First-principles data

Experimentally, AgBiTe2 (rocksalt (B1), Fm-3m) has a band gap of 0.3 eV. At the HSE06 level, silver bismuth telluride (AgBiTe₂) (R-3m, rhombohedral) shows a computed minimum direct energy gap of 1.39 eV. According to HSE06, LiLuO₂ (I4₁/amd, tetragonal) has a computed minimum direct energy gap of 5.92 eV. At the HSE06 level, Ba₂HIO₆ (Cm, monoclinic) shows a computed minimum direct energy gap of 4.24 eV. According to r²SCAN+rVV10, aluminum oxybromide (AlOBr) (Pca2₁, orthorhombic) has a computed minimum direct energy gap of 3.68 eV. According to HSE06+D3, ScGaS2 (R-3m) has a computed minimum direct energy gap of 1.54 eV, a ρ_calc of 3.71 g/cc and a decomposition energy (negative if stable) of 131 meV per atom. At the HSE06 level, ReSbO₆ (R-3, rhombohedral) shows a computed minimum direct energy gap of 3.47 eV. According to HSE06, Li₂PbZnO₄ (Pc, monoclinic) has a computed minimum direct energy gap of 2.46 eV. At the HSE06 level, BaMgH₄ (Cmcm, orthorhombic) shows a computed minimum direct energy gap of 3.60 eV.